Computed values

Q: What does r2SCAN+rVV10 give for Pb$_{2}$O(OH)I (C2/m, #12)?
A: The electrons per atom (filled shells, H 1s) is 0.3, the band centre from the valence band top (filled shells, H 1s) is -6.68 eV, the electrons per atom (filled shells, I 5p) is 5.4 and the band centre from the valence band top (filled shells, I 5p) is -1.30 eV.

Task: estimate the DFT (r2SCAN) result for Hf$_{4}$Zr$_{2}$Ga$_{3}$N$_{3}$ (C2/c, #15).
Answer: electrons per atom (filled shells, Hf 5d) 2.7, band centre from the Fermi level (filled shells, Hf 5d) -3.22 eV, electrons per atom (filled shells, Zr 4d) 2.8, band centre from the Fermi level (filled shells, Zr 4d) -2.88 eV, electrons per atom (filled shells, Ga 4s) 1.2 and band centre from the Fermi level (filled shells, Ga 4s) -6.46 eV

Task: estimate the r2SCAN+rVV10 result for Dy(OH)2Cl (P21/m).
Answer: electrons per atom (filled shells, Dy 5d) 1.2, band centre from the valence band top (filled shells, Dy 5d) -2.82 eV, electrons per atom (filled shells, O 2p) 4.9, band centre from the valence band top (filled shells, O 2p) -2.77 eV, electrons per atom (filled shells, H 1s) 0.3 and band centre from the valence band top (filled shells, H 1s) -5.51 eV

Q: What does DFT (r2SCAN) give for TiCuZnIn (Pmmm, #47)?
A: The electrons per atom (filled shells, Ti 3d) is 3.1, the band centre from the Fermi level (filled shells, Ti 3d) is -1.45 eV, the electrons per atom (filled shells, Cu 3d) is 9.7, the band centre from the Fermi level (filled shells, Cu 3d) is -3.11 eV, the electrons per atom (filled shells, Zn 3d) is 9.9 and the band centre from the Fermi level (filled shells, Zn 3d) is -7.48 eV.

Task: estimate the DFT (r2SCAN) result for ordered Hf$_{2}$NiAs$_{0.5}$P$_{0.5}$ (Pm, #6).
Answer: electrons per atom (filled shells, Hf 5d) 3.1, band centre from the Fermi level (filled shells, Hf 5d) -2.43 eV, electrons per atom (filled shells, Ni 3d) 8.7, band centre from the Fermi level (filled shells, Ni 3d) -2.50 eV, electrons per atom (filled shells, As 4s) 1.5 and band centre from the Fermi level (filled shells, As 4s) -12.41 eV

Q: What does r2SCAN+U give for AuCrO$_{4}$ (P2$_{1}$/m, #11)?
A: The electrons per atom (filled shells, Au 5d) is 9.0, the band centre from the valence band top (filled shells, Au 5d) is -3.75 eV, the electrons per atom (filled shells, Cr 3d) is 3.9, the band centre from the valence band top (filled shells, Cr 3d) is -5.07 eV, the electrons per atom (filled shells, O 2p) is 4.7 and the band centre from the valence band top (filled shells, O 2p) is -4.30 eV.

Task: estimate the DFT (r2SCAN) result for La2CoPtC (P4/mmm).
Answer: electrons per atom (filled shells, La 5d) 2.0, band centre from the Fermi level (filled shells, La 5d) -2.72 eV, electrons per atom (filled shells, La 4f) 0.2, band centre from the Fermi level (filled shells, La 4f) -2.18 eV, electrons per atom (filled shells, Co 3d) 7.7 and band centre from the Fermi level (filled shells, Co 3d) -2.26 eV

Task: estimate the DFT (r2SCAN) result for LiAc$_{2}$SbS$_{6}$ (P2$_{1}$/c, #14).
Answer: electrons per atom (filled shells, Ac 6d) 1.7, electrons per atom (filled shells, Ac 5f) 0.5, band centre from the valence band top (filled shells, Ac 5f) -3.03 eV, electrons per atom (filled shells, Sb 5s) 1.3, band centre from the valence band top (filled shells, Sb 5s) -9.88 eV and electrons per atom (filled shells, Sb 5p) 2.4

Q: What does r2SCAN+rVV10 give for C$_{16}$H$_{16}$ClNO$_{2}$S$_{2}$ (Pc, #7)?
A: The electrons per atom (filled shells, C 2p) is 2.7, the band centre from the valence band top (filled shells, C 2p) is -5.41 eV, the electrons per atom (filled shells, H 1s) is 0.7, the band centre from the valence band top (filled shells, H 1s) is -5.65 eV, the electrons per atom (filled shells, O 2p) is 4.2 and the band centre from the valence band top (filled shells, O 2p) is -4.64 eV.

Q: What does DFT (r2SCAN) give for Zr$_{3}$FeGe$_{3}$ (C2/m, #12)?
A: The electrons per atom (filled shells, Ge 4p) is 3.0 and the band centre from the Fermi level (filled shells, Ge 4p) is -3.52 eV.

Task: estimate the r2SCAN+rVV10 result for Rb$_{2}$BeSiTe$_{4}$ (Fddd, #70).
Answer: electrons per atom (filled shells, Rb 4p) 6.0, band centre from the valence band top (filled shells, Rb 4p) -11.52 eV, electrons per atom (filled shells, Si 3p) 2.4, electrons per atom (filled shells, Te 5s) 1.7, band centre from the valence band top (filled shells, Te 5s) -10.46 eV and electrons per atom (filled shells, Te 5p) 4.5

Task: estimate the DFT (r2SCAN) result for Rh$_{6}$Ga$_{5}$Sn (Cmmm, #65).
Answer: electrons per atom (filled shells, Rh 4d) 8.4, band centre from the Fermi level (filled shells, Rh 4d) -2.98 eV, electrons per atom (filled shells, Ga 4s) 1.0, band centre from the Fermi level (filled shells, Ga 4s) -7.99 eV, electrons per atom (filled shells, Ga 4p) 2.0 and band centre from the Fermi level (filled shells, Ga 4p) -4.71 eV

Q: What does DFT (r2SCAN) give for Sc$_{2}$Pt$_{2}$Ga$_{3}$Sn (Cm, #8)?
A: The electrons per atom (filled shells, Ga 4p) is 2.4, the band centre from the Fermi level (filled shells, Ga 4p) is -3.77 eV, the electrons per atom (filled shells, Sn 5s) is 1.3, the band centre from the Fermi level (filled shells, Sn 5s) is -8.39 eV, the electrons per atom (filled shells, Sn 5p) is 2.8 and the band centre from the Fermi level (filled shells, Sn 5p) is -3.92 eV.

Q: What does DFT (r2SCAN) give for Gd2YMg3RhIr2 (Amm2)?
A: The electrons per atom (filled shells, Rh 4d) is 8.9, the band centre from the Fermi level (filled shells, Rh 4d) is -2.30 eV, the electrons per atom (filled shells, Ir 5d) is 8.3 and the band centre from the Fermi level (filled shells, Ir 5d) is -2.47 eV.

Q: What does DFT (r2SCAN) give for Sc$_{2}$CuIn$_{8}$ (P4/mmm, #123)?
A: The electrons per atom (filled shells, Sc 3d) is 2.0, the band centre from the Fermi level (filled shells, Sc 3d) is -1.85 eV, the electrons per atom (filled shells, Cu 3d) is 9.7, the band centre from the Fermi level (filled shells, Cu 3d) is -3.80 eV, the electrons per atom (filled shells, In 5s) is 1.1 and the band centre from the Fermi level (filled shells, In 5s) is -5.78 eV.

Q: What does r2SCAN+U give for high-pressure orthorhombic WO$_{2}$?
A: The electrons per atom (filled shells, W 5d) is 3.7, the band centre from the valence band top (filled shells, W 5d) is -4.03 eV, the electrons per atom (filled shells, O 2p) is 4.9 and the band centre from the valence band top (filled shells, O 2p) is -4.86 eV.

Q: What does DFT (r2SCAN) give for AgRh$_{2}$Se$_{4}$ (Fd$\bar{3}$m, #227)?
A: The electrons per atom (filled shells, Ag 4d) is 9.7, the band centre from the Fermi level (filled shells, Ag 4d) is -4.15 eV, the electrons per atom (filled shells, Rh 4d) is 8.0, the band centre from the Fermi level (filled shells, Rh 4d) is -2.51 eV, the electrons per atom (filled shells, Se 4p) is 4.4 and the band centre from the Fermi level (filled shells, Se 4p) is -3.47 eV.

Task: estimate the r2SCAN+rVV10 result for Ba2CuAgSb2 (P-6m2).
Answer: electrons per atom (filled shells, Ba 5p) 6.0, band centre from the valence band top (filled shells, Ba 5p) -14.10 eV, electrons per atom (filled shells, Cu 3d) 9.9, band centre from the valence band top (filled shells, Cu 3d) -2.99 eV, electrons per atom (filled shells, Ag 4d) 9.9 and band centre from the valence band top (filled shells, Ag 4d) -5.37 eV

Task: estimate the r2SCAN+rVV10 result for La$_{4}$IrPtI$_{2}$ (P2/m, #10).
Answer: electrons per atom (filled shells, La 5d) 2.1, band centre from the Fermi level (filled shells, La 5d) -2.68 eV, electrons per atom (filled shells, La 4f) 0.2, band centre from the Fermi level (filled shells, La 4f) -2.71 eV, electrons per atom (filled shells, Ir 5d) 7.9 and band centre from the Fermi level (filled shells, Ir 5d) -2.96 eV

Task: estimate the DFT (r2SCAN) result for Pt$_{7}$Ag$_{4}$ (C2/m, #12).
Answer: electrons per atom (filled shells, Pt 5d) 9.0, band centre from the Fermi level (filled shells, Pt 5d) -3.05 eV, electrons per atom (filled shells, Ag 4d) 9.8 and band centre from the Fermi level (filled shells, Ag 4d) -4.46 eV

Q: What does DFT (r2SCAN) give for Ba$_{3}$Ag$_{3}$Sn (C2/m, #12)?
A: The electrons per atom (filled shells, Ba 5p) is 6.0, the band centre from the Fermi level (filled shells, Ba 5p) is -14.27 eV, the electrons per atom (filled shells, Ag 4d) is 9.9, the band centre from the Fermi level (filled shells, Ag 4d) is -4.81 eV, the electrons per atom (filled shells, Sn 5s) is 1.7 and the band centre from the Fermi level (filled shells, Sn 5s) is -6.94 eV.

Q: What does DFT (r2SCAN) give for Ti$_{7}$Nb$_{3}$ (Immm, #71)?
A: The electrons per atom (filled shells, Ti 3d) is 2.8, the band centre from the Fermi level (filled shells, Ti 3d) is -1.42 eV, the electrons per atom (filled shells, Nb 4d) is 4.6 and the band centre from the Fermi level (filled shells, Nb 4d) is -1.71 eV.

Q: What does DFT (r2SCAN) give for Ba$_{3}$In$_{2}$GeSi (Imm2, #44)?
A: The electrons per atom (filled shells, Ba 5p) is 6.0, the band centre from the Fermi level (filled shells, Ba 5p) is -14.02 eV, the electrons per atom (filled shells, In 5s) is 1.2, the band centre from the Fermi level (filled shells, In 5s) is -5.76 eV, the electrons per atom (filled shells, In 5p) is 2.5 and the band centre from the Fermi level (filled shells, In 5p) is -2.44 eV.

Task: estimate the r2SCAN+rVV10 result for C$_{5}$H$_{12}$MgN$_{2}$O$_{9}$ (P$\bar{1}$, #2).
Answer: electrons per atom (filled shells, O 2p) 4.9 and band centre from the valence band top (filled shells, O 2p) -4.07 eV

Task: estimate the DFT (r2SCAN) result for Rh$_{5}$Ga$_{2}$Sb (Pbam, #55).
Answer: electrons per atom (filled shells, Rh 4d) 8.4, band centre from the Fermi level (filled shells, Rh 4d) -2.58 eV, electrons per atom (filled shells, Ga 4s) 1.1, band centre from the Fermi level (filled shells, Ga 4s) -7.35 eV, electrons per atom (filled shells, Ga 4p) 2.0 and band centre from the Fermi level (filled shells, Ga 4p) -3.98 eV

Q: What does DFT (r2SCAN) give for Na3Ba4Mg (P4/mmm)?
A: The electrons per atom (filled shells, Ba 5p) is 6.0 and the band centre from the Fermi level (filled shells, Ba 5p) is -14.85 eV.

Q: What does r2SCAN+rVV10 give for CeScSb (I4/mmm)?
A: The electrons per atom (filled shells, Sb 5s) is 1.5, the band centre from the Fermi level (filled shells, Sb 5s) is -9.79 eV, the electrons per atom (filled shells, Sb 5p) is 3.8 and the band centre from the Fermi level (filled shells, Sb 5p) is -3.05 eV.

Q: What does DFT (r2SCAN) give for Sr$_{2}$PtCuGa$_{4}$ (Amm2, #38)?
A: The electrons per atom (filled shells, Pt 5d) is 9.1, the band centre from the Fermi level (filled shells, Pt 5d) is -3.69 eV, the electrons per atom (filled shells, Cu 3d) is 9.7, the band centre from the Fermi level (filled shells, Cu 3d) is -3.49 eV, the electrons per atom (filled shells, Ga 4s) is 1.3 and the band centre from the Fermi level (filled shells, Ga 4s) is -6.19 eV.

Task: estimate the DFT (r2SCAN) result for As2CsH2O8Sc (P-1).
Answer: electrons per atom (filled shells, Cs 5p) 6.0, band centre from the valence band top (filled shells, Cs 5p) -5.80 eV, electrons per atom (filled shells, Sc 3d) 1.1, band centre from the valence band top (filled shells, Sc 3d) -2.58 eV, electrons per atom (filled shells, H 1s) 0.3 and band centre from the valence band top (filled shells, H 1s) -6.56 eV

Q: What does r2SCAN+U give for CsNiPdF$_{5}$ (Imma, #74)?
A: The electrons per atom (filled shells, F 2p) is 5.7 and the band centre from the valence band top (filled shells, F 2p) is -4.81 eV.

Q: What does r2SCAN+U give for Na$_{2}$Fe(CO$_{3}$)(PO$_{4}$) (P2$_{1}$/m, #11)?
A: The electrons per atom (filled shells, O 2p) is 5.0 and the band centre from the valence band top (filled shells, O 2p) is -3.21 eV.

Q: What does r2SCAN+rVV10 give for UHICl (R3m, #160)?
A: The electrons per atom (filled shells, U 6d) is 1.9, the band centre from the valence band top (filled shells, U 6d) is -4.69 eV, the electrons per atom (filled shells, U 5f) is 3.2, the band centre from the valence band top (filled shells, U 5f) is -0.31 eV, the electrons per atom (filled shells, H 1s) is 1.1 and the band centre from the valence band top (filled shells, H 1s) is -4.36 eV.